First-principles data

* BaSrHfTiO6 (Pmmm): MACE-MPA-0+D3(BJ) (machine-learned potential) (remark: doubtful: the cell and its end members may not have kept one structure) energy of mixing from BaSrTi2O6 and BaSrHf2O6 in the P4/mmm structure 11.62 meV/atom